Simulation summary

CuPt-ordered In2AsSb [R3m]
functional: DFT-PBE
lowest optical phonon at the zone centre (negative if imaginary): 36.88 cm⁻¹